compound & case & functional & remark & result \\
\hline
gas-phase ligand-exchange reaction WF6 + GeH4 → WHF5 + GeH3F & - & ωB97M-V//ωB97X-D3(BJ) & not checked against measurements & activation enthalpy at 298 K relative to the separated reactants on the singlet surface 138.5 kJ/mol \\
homogeneous gas-phase protolytic reaction between SiHFI2 and HF producing SiF2I2 and H2 & - & PBE0-D3(BJ)//ωB97X-D3(BJ) & the same calculation in ωB97M-V missed its lab check on activation energies & activation enthalpy at 298 K relative to the separated reactants on the singlet surface 124.4 kJ/mol \\
homogeneous gas-phase protolytic reaction between Mo(OH)2Cl2 and H2O producing Mo(OH)3Cl and HCl & - & PW6B95-D3(BJ)//ωB97X-D3(BJ) & the same calculation in ωB97M-V missed its lab check on activation energies; the saddle lies below the separated products & ΔH‡ (298 K, triplet path, vs. separated reactants) -4.2 kJ/mol \\
gas-phase reaction CoCp(CO)2 + Si(OH)(OSiH3)3 → Co(OH)(CO)2 + Si(OSiH3)3(cyclo[CHCHCHCHCH]) & second reactant: a molecular model of a lone silanol; surface modeled: silica & r2SCAN-D4//ωB97X-D3(BJ) & not checked against measurements; the saddle lies below the separated products; another of the model's groups binds in the highest saddle, which may lie too low & ΔH‡ (298 K, triplet path, vs. separated reactants) 193.8 kJ/mol \\
MoOCl3(g) + HN(CH3)2(g) → MoO(N(CH3)2)Cl2(g) + HCl(g) & - & ωB97M-V//ωB97X-D3(BJ) & this method missed its lab check on activation energies & ΔH‡(298 K) relative to separated reactants on the doublet surface 11.8 kJ/mol \\
gas-phase abstraction Ti(CH3CH(CH3)O)4 + OH → Ti(CH3CH(CH2)O)(CH3CH(CH3)O)3 + H2O & - & PBE0-D3(BJ)//ωB97X-D3(BJ) & the same calculation in ωB97M-V missed its lab check on activation energies & ΔH‡(298 K) relative to separated reactants on the doublet surface -36.2 kJ/mol \\
gas-phase oxygen transfer Rh(hfac)(CO) + N2O → RhO(hfac)(CO) + N2 & hfac: hexafluoroacetylacetonate & PBE0-D3(BJ)//ωB97X-D3(BJ) & the same calculation in ωB97M-V missed its lab check on activation energies; a far lower saddle may exist & activation enthalpy at 298 K relative to the separated reactants on the singlet surface 65.6 kJ/mol \\
gas-phase protolysis Ti(CH3)2Cp2 + CH3OH → Ti(CH3O)(CH3)Cp2 + CH4 & - & PW6B95-D3(BJ)//ωB97X-D3(BJ) & the same calculation in ωB97M-V missed its lab check on activation energies & activation enthalpy at 298 K relative to the separated reactants on the singlet surface 58.6 kJ/mol \\
homogeneous gas-phase protolytic reaction between BH(CH3)2 and H2 producing BH2CH3 and CH4 & - & PBE0-D3(BJ)//ωB97X-D3(BJ) & the same calculation in ωB97M-V missed its lab check on activation energies & activation enthalpy at 298 K relative to the separated reactants on the singlet surface 78.6 kJ/mol \\
homogeneous gas-phase protolytic reaction between Ta(CH3)2Cl2F and HF producing Ta(CH3)Cl2F2 and CH4 & - & CCSD(T)//ωB97X-D3(BJ) & the same calculation in ωB97M-V missed its lab check on activation energies; its basis overbinds saddles with such heavy atoms, so the barrier is probably too low & activation enthalpy at 298 K relative to the separated reactants on the singlet surface 16.2 kJ/mol \\
the gas-phase silylation Ti(CH3)Cl3 + SiHCl3 → Ti(SiCl3)(CH3)Cl2 + HCl & - & PBE0-D3(BJ)//ωB97X-D3(BJ) & not checked against measurements & activation enthalpy at 298 K relative to the separated reactants on the singlet surface 170.9 kJ/mol \\
MoI4 + (CH3)3CNH2 → Mo((CH3)3CNH)I3 + HI (protonolysis, gas phase) & - & PBE0-D3(BJ)//ωB97X-D3(BJ) & the same calculation in ωB97M-V missed its lab check on activation energies & ΔH‡ (298 K, triplet path, vs. separated reactants) 30.9 kJ/mol \\
homogeneous gas-phase protolytic reaction between SiCl(CH3)3 and HBr producing SiBr(CH3)3 and HCl & - & ωB97M-V//ωB97X-D3(BJ) & this method missed its lab check on activation energies & activation enthalpy at 298 K relative to the separated reactants on the singlet surface 144.7 kJ/mol \\
homogeneous gas-phase protolytic reaction between SiCl4 and (CH3)2NNH2 producing SiCl3NHN(CH3)2 and HCl & - & PBE0-D3(BJ)//ωB97X-D3(BJ) & the same calculation in ωB97M-V missed its lab check on activation energies & activation enthalpy at 298 K relative to the separated reactants on the singlet surface 60.5 kJ/mol \\
gas-phase ligand exchange MoO2(acac)2 + SiH2I2 → MoO2(acac)I + SiH2IOC(CH3)(CHC(CH3)(O)) & acac: acetylacetonate & r2SCAN-D4//ωB97X-D3(BJ) & not checked against measurements; a far lower saddle may exist & activation enthalpy at 298 K relative to the separated reactants on the singlet surface 29.8 kJ/mol \\
gas-phase reaction CH2CHNCCH2 → CH2CNH + C2H2 & - & r2SCAN-D4//PBE0-D3(BJ) & the same calculation in ωB97M-V missed its lab check on main-group barriers & ΔH‡(298 K), single step 334.4 kJ/mol \\
homogeneous gas-phase protolytic reaction between Co(CH2CHCH2)(CO)3 and HI producing CoI(CO)3 and CH3CHCH2 & - & r2SCAN-D4//ωB97X-D3(BJ) & the same calculation in ωB97M-V missed its lab check on activation energies & activation enthalpy at 298 K relative to the separated reactants on the singlet surface 68.1 kJ/mol \\
gas-phase oxidative addition WCp2 + PH3 → WH(PH2)Cp2 & - & ωB97M-V//ωB97X-D3(BJ) & this method missed its lab check on activation energies; strong spin-orbit coupling is left out & ΔH‡ (298 K, triplet path, vs. separated reactants) 109.4 kJ/mol \\
gas-phase silylation Sc(Me-amd)3 + SiH4 → Sc(Me-amd)2(SiH3) + HMe-amd & HMe-amd: N,N'-dimethylacetamidine, Me-amd: N,N'-dimethylacetamidinate & r2SCAN-D4//ωB97X-D3(BJ) & not checked against measurements; the saddle lies below the separated products & activation enthalpy at 298 K relative to the separated reactants on the singlet surface 80.1 kJ/mol \\
homogeneous gas-phase protolytic reaction between Mo(OH)2F4 and H2O producing Mo(OH)3F3 and HF & - & PW6B95-D3(BJ)//ωB97X-D3(BJ) & the same calculation in ωB97M-V missed its lab check on activation energies & activation enthalpy at 298 K relative to the separated reactants on the singlet surface 46.0 kJ/mol \\
homogeneous gas-phase protolytic reaction between HfCl2I2 and HI producing HfClI3 and HCl & - & PBE0-D3(BJ)//ωB97X-D3(BJ) & the same calculation in ωB97M-V missed its lab check on activation energies & activation enthalpy at 298 K relative to the separated reactants on the singlet surface 23.6 kJ/mol \\
homogeneous gas reaction Nb(CH3)3Cl2 + H → Nb(CH2)(CH3)2Cl2 + H2 (abstraction by H) & - & PBE0-D3(BJ)//ωB97X-D3(BJ) & the same calculation in ωB97M-V missed its lab check on activation energies & ΔH‡(298 K) relative to separated reactants on the doublet surface 10.1 kJ/mol \\
homogeneous gas-phase protolytic reaction between Ta(CH3)3ClI and HI producing Ta(CH3)3I2 and HCl & - & ωB97M-V//ωB97X-D3(BJ) & this method missed its lab check on activation energies & activation enthalpy at 298 K relative to the separated reactants on the singlet surface 60.6 kJ/mol \\
the gas-phase abstraction Nb(CH3O)5 + NH2 → Nb(CH3O)4(HCHO) + NH3 & - & r2SCAN-D4//ωB97X-D3(BJ) & the same calculation in ωB97M-V missed its lab check on activation energies & ΔH‡(298 K) relative to separated reactants on the doublet surface -45.1 kJ/mol \\